DFT results

Q: What does rev-vdW-DF2 give for the band of the rock of CH3 bonded to Si (mixed with the twist of SiH2 bonded to C and Ge; the higher in wavenumber of 2 such; one mode per cell) at the reacting site after the step SiH3CH3(g) → SiH2CH3* + H* (at neighbouring atoms of two dimers in one row (bare Si and bare Ge)) on clean Si(001)-(2×1) surface (2.4 nm² per periodic cell) (remark: the product may have lower forms)?
A: The harmonic wavenumber is 864 cm^-1.

Q: What does PBEsol give for the band of the C-C stretch of CH bonded to two C (mixed with the skeletal bend at CH bonded to two C; bend of CH bonded to two C; the 4th highest in wavenumber of 4 such; one mode per cell) at the reacting site after the step O-H* + SiPh(OMe)3 → O-SiPh(OMe)2* + MeOH on amorphous SiO2 surface with 4.1 OH groups per nm² (1.5 nm² per periodic cell) (remark: such values missed their lab check in r2SCAN+rVV10; one small patch, and a learned potential made the glass; the product may have lower forms)?
A: The harmonic wavenumber is 1028 cm^-1.

Q: What does PBEsol give for the band of the antisymmetric Si-N stretch of NH bonded to two Si (mixed with the bend of NH bonded to two Si; motion of the slab's own bonds; 9 modes per cell) on β-Si3N4(0001) with 6.0 Cl and 6.0 NH per nm² (1.5 nm² cell) (remark: such values missed their lab check in r2SCAN+rVV10)?
A: The harmonic band position averaged over modes with intensities as weights is 942 cm^-1.

Q: What does r2SCAN give for a defect pair of substitutional N on the O site and substitutional C on the O site in bixbyite indium oxide (space group Ia-3, No. 206) (charge +3, C1 symmetry, local vibrational mode: the highest of 7, shared by the defect's C and N) (remark: its lab check passed, but had no case like this)?
A: The harmonic wavenumber is 1522 cm^-1, the harmonic vibrational frequency with the defect's ¹⁴N replaced by ¹⁵N is 1506 cm^-1 and the ω_harm (¹²C → ¹³C at the defect's C) is 1482 cm^-1.

Task: estimate the rev-vdW-DF2 result for the band of the bend of OH bonded to two Hf (the lower in wavenumber of 2 such; 3 modes per cell) at the reacting site before the step O-H* + HfI4 → O-HfI3* + HI on (-111) facet of monoclinic HfO2 hydroxylated to 2.3 terminal and 2.3 bridging OH sites per nm² (1.3 nm² per periodic cell) (remark: such values missed their lab check in r2SCAN+rVV10).
Answer: harmonic band position averaged over modes with intensities as weights 948 cm^-1

Task: estimate the PBEsol at r²SCAN's lattice result for Si on Al's site next to interstitial H in α-Al2O3 (space group R-3c) (charge 0, C1 symmetry, local vibrational mode: the highest of 3, mainly a stretch of Si-H) (remark: the structure may be metastable in r2SCAN).
Answer: harmonic wavenumber 2542 cm^-1

Q: What does r²SCAN+rVV10 give for the band of the Ge-H stretch of GeH bonded to three Ge (one mode per cell) at the reacting site before the step SiH2Cl2(g) → SiHCl2* + H* (at two bonded surface atoms (bare Ge and bare Ge)) on Ge(110) with adsorbed H covering the rest of the surface (1.4 nm² per periodic cell)?
A: The harmonic wavenumber is 2020 cm^-1, the 0→1 transition wavenumber (Morse oscillator estimate) is 1939 cm^-1 and the harmonic band position after H → D exchange is 1438 cm^-1.

Task: estimate the ωB97X-D3(BJ) result for gaseous Se(SH)⁻ (singlet, anion of: (sulfanyl)selenium).
Answer: ω_harm (mode 1 of 3, numbered by increasing wavenumber) 395 cm^-1, ω_harm (mode 2 of 3, numbered by increasing wavenumber) 794 cm^-1 and ω_harm (mode 3 of 3, numbered by increasing wavenumber) 2701 cm^-1